crystal	space group	case	functional	substitution energy [eV]
Mo2Ir3Rh3	P-6m2	Cu substituting for Ir, 1 in 9	r²SCAN+rVV10	1.07